Cu3In (space group P63/mmc) by TM (remark: doubtful: it includes the strain energy of another functional's geometry) => formation energy from the elements -0.03 eV per atom
MnLaSbO6 (space group #149) by vdW-DF-cx (remark: doubtful: it includes the strain energy of another functional's geometry) => formation energy from the elements -2.22 eV per atom
GaInPt4Y2 (space group #164) by r2SCAN+SOC => formation energy from the elements -1.06 eV per atom
InSrN (space group #129) by PBEsol => formation energy from the elements -0.53 eV per atom
Cs3Bi3S3TeSe2 (space group Cm) by r2SCAN => formation energy from the elements -0.87 eV per atom
Ga3PtMg3Ge2 (space group #189) by BEEF-vdW (remark: doubtful: it includes the strain energy of another functional's geometry) => formation energy from the elements -0.30 eV per atom
Cs3BAs2 (space group #15) by r2SCAN => formation energy from the elements -0.55 eV per atom
Al3In5Ba2 (space group #115) by LDA (remark: doubtful: it includes the strain energy of another functional's geometry) => formation energy from the elements -0.36 eV per atom
Cu2SrBa3O6 (space group #5) by PBEsol (remark: doubtful: it relaxed to a cell whose proportions differ from the given one's by over 8%) => formation energy from the elements -2.10 eV per atom
Nb2W4PtAl (space group Pm) by HSE06 (remark: doubtful: it includes the strain energy of another functional's geometry) => formation energy from the elements -0.13 eV per atom
Ag8Zn2Ga (space group C2/m) by HSE06 (remark: doubtful: it includes the strain energy of another functional's geometry) => formation energy from the elements -0.03 eV per atom
PbFAt (space group #129) by PET-MAD-S 1.6 (machine-learned potential) (remark: doubtful: it includes the strain energy of another functional's geometry) => formation energy from the elements -1.69 eV per atom